Simulation summary

| Compound | Space group | Method | Result |
|---|---|---|---|
| AlGeS2 | R-3m | GGA-PBEsol | (ρλ)_avg over directions 24.13 10⁻¹⁶ Ω m²; basal-plane ρλ 23.50 10⁻¹⁶ Ω m²; ρλ along the c-axis 25.52 10⁻¹⁶ Ω m²; isotropic Poisson ratio (VRH) 0.318; longitudinal wave speed c<sub>L</sub> in a polycrystal 5.543 km/s; polycrystalline shear wave velocity 2.862 km/s |
| Sr<sub>2</sub>CaAl | P4/mmm, tetragonal | GGA-PBEsol | (ρλ)_avg over directions 23.28 10⁻¹⁶ Ω m²; basal-plane ρλ 22.98 10⁻¹⁶ Ω m²; ρλ along the c-axis 23.88 10⁻¹⁶ Ω m²; isotropic Poisson ratio (VRH) 0.222; longitudinal wave speed c<sub>L</sub> in a polycrystal 3.843 km/s; polycrystalline shear wave velocity 2.297 km/s |
| HfTaMo<sub>2</sub> | P4/mmm, tetragonal | GGA-PBEsol | (ρλ)_avg over directions 5.251 10⁻¹⁶ Ω m²; basal-plane ρλ 5.173 10⁻¹⁶ Ω m²; ρλ along the c-axis 5.415 10⁻¹⁶ Ω m²; isotropic Poisson ratio (VRH) 0.392; longitudinal wave speed c<sub>L</sub> in a polycrystal 4.416 km/s; polycrystalline shear wave velocity 1.861 km/s |
| Ti<sub>2</sub>InAl | P4/mmm, tetragonal | GGA-PBEsol | (ρλ)_avg over directions 10.81 10⁻¹⁶ Ω m²; basal-plane ρλ 8.020 10⁻¹⁶ Ω m²; ρλ along the c-axis 35.69 10⁻¹⁶ Ω m²; isotropic Poisson ratio (VRH) 0.257; longitudinal wave speed c<sub>L</sub> in a polycrystal 5.923 km/s; polycrystalline shear wave velocity 3.387 km/s |
| Au2In | I4/mmm | GGA-PBEsol | (ρλ)_avg over directions 9.129 10⁻¹⁶ Ω m²; basal-plane ρλ 8.640 10⁻¹⁶ Ω m²; ρλ along the c-axis 10.29 10⁻¹⁶ Ω m²; isotropic Poisson ratio (VRH) 0.422; longitudinal wave speed c<sub>L</sub> in a polycrystal 3.031 km/s; polycrystalline shear wave velocity 1.112 km/s |
| Ta<sub>2</sub>VRh | P4/mmm, tetragonal | GGA-PBEsol | (ρλ)_avg over directions 9.566 10⁻¹⁶ Ω m²; basal-plane ρλ 8.271 10⁻¹⁶ Ω m²; ρλ along the c-axis 13.92 10⁻¹⁶ Ω m²; isotropic Poisson ratio (VRH) 0.369; longitudinal wave speed c<sub>L</sub> in a polycrystal 4.823 km/s; polycrystalline shear wave velocity 2.200 km/s |
| HfPt2Cu | I4/mmm | GGA-PBEsol | (ρλ)_avg over directions 13.08 10⁻¹⁶ Ω m²; basal-plane ρλ 17.90 10⁻¹⁶ Ω m²; ρλ along the c-axis 8.499 10⁻¹⁶ Ω m²; isotropic Poisson ratio (VRH) 0.327; longitudinal wave speed c<sub>L</sub> in a polycrystal 4.431 km/s; polycrystalline shear wave velocity 2.246 km/s |
| NiIr2 | P-3m1 | GGA-PBEsol | (ρλ)_avg over directions 4.531 10⁻¹⁶ Ω m²; basal-plane ρλ 4.407 10⁻¹⁶ Ω m²; ρλ along the c-axis 4.799 10⁻¹⁶ Ω m² |
| CaHfNi<sub>2</sub> | P4/mmm, tetragonal | GGA-PBEsol | (ρλ)_avg over directions 11.84 10⁻¹⁶ Ω m²; basal-plane ρλ 10.88 10⁻¹⁶ Ω m²; ρλ along the c-axis 14.39 10⁻¹⁶ Ω m²; isotropic Poisson ratio (VRH) 0.292; longitudinal wave speed c<sub>L</sub> in a polycrystal 4.213 km/s; polycrystalline shear wave velocity 2.284 km/s |
| BaPtZn | P-6m2 | GGA-PBEsol | (ρλ)_avg over directions 24.27 10⁻¹⁶ Ω m²; basal-plane ρλ 21.06 10⁻¹⁶ Ω m²; ρλ along the c-axis 34.94 10⁻¹⁶ Ω m²; isotropic Poisson ratio (VRH) 0.349; longitudinal wave speed c<sub>L</sub> in a polycrystal 3.148 km/s; polycrystalline shear wave velocity 1.518 km/s |
| Nb<sub>2</sub>IrRh | P4/mmm, tetragonal | GGA-PBEsol | (ρλ)_avg over directions 6.329 10⁻¹⁶ Ω m²; basal-plane ρλ 5.658 10⁻¹⁶ Ω m²; ρλ along the c-axis 8.297 10⁻¹⁶ Ω m²; isotropic Poisson ratio (VRH) 0.329; longitudinal wave speed c<sub>L</sub> in a polycrystal 5.531 km/s; polycrystalline shear wave velocity 2.790 km/s |
| LaRhP | P-6m2 | GGA-PBEsol | (ρλ)_avg over directions 12.96 10⁻¹⁶ Ω m²; basal-plane ρλ 9.737 10⁻¹⁶ Ω m²; ρλ along the c-axis 38.31 10⁻¹⁶ Ω m²; isotropic Poisson ratio (VRH) 0.367; longitudinal wave speed c<sub>L</sub> in a polycrystal 4.809 km/s; polycrystalline shear wave velocity 2.206 km/s |